DFT results

Compound	Symmetry	Functional	E_form [eV/atom]	lab value
Be2CaP2	P-3m1, No. 164	HSE06	-0.83	-
EuO6SbTi	P312, No. 149	r²SCAN	-2.64	-
Na3Se4Ta	P2_1, No. 4	r²SCAN+rVV10	-1.13	-
Hf3WCo2	P4/mmm	r²SCAN	-0.19	-
AuNi4Pt	P4/mmm, No. 123	r²SCAN	0.03	-
AcIrS	P213	r²SCAN	-1.11	-
Bi3Lu5Mo	P6_3/mcm, No. 193	r²SCAN	-0.33	-
iron(II) molybdate	P2/c, No. 13	r²SCAN+U	-1.85	FeMoO4 (phase not stated): formation enthalpy -1075 kJ/mol (298 K)
SrPdO3	Pnma	r²SCAN	-1.58	-
Cl4LiTl3	I-43m, No. 217	r²SCAN+rVV10	-1.40	-
MnCrTe2I	Pnma	r²SCAN+rVV10	-0.56	-
AlCs6Sb3	P2_1/m, No. 11	r²SCAN+rVV10	-0.64	-
zinc hexafluorogermanate	R-3, No. 148	HSE06	-2.56	-
GePd2Sr	R-3m, No. 166	r²SCAN	-0.71	-
Ca2PI	R-3m	HSE06	-1.55	-
CsMo2FeAs3	P21/m	r²SCAN+rVV10	-0.28	-
BrIrTe	C2/m, No. 12	r²SCAN+rVV10	-0.30	-
B2LaN3	Cmc2_1, No. 36	r²SCAN	-1.43	-
O6PbPd2	P-31m, No. 162	r²SCAN+rVV10	-0.60	-
TlAs2O6	P-31m	r²SCAN+rVV10	-1.30	-
KNbSe2	P6_3/mmc, No. 194	PBE	-1.00	-
CrGeO6Sb	P4_2nm, No. 102	r²SCAN+U	-1.97	-
NSc2TiZn	P4/mmm, No. 123	r²SCAN	-1.03	-
Ta3Ni3IrB2	Amm2	PBE	-0.56	-